Calculated properties

Si replacing Al near the interface of an amorphous Al₂O₃ layer on amorphous SiO₂, distance to interface 2 = 4.9 Å, in a-Al₂O₃, O coordination number 5 | HISS (remark: one site in one model; a metastable level in HSE06; includes a wider rearrangement of the stack; not converged with the cell's size; the same calculation in HSE06 missed its lab check) | transition level above valence band of amorphous Al2O3 (0/-1) 5.20 eV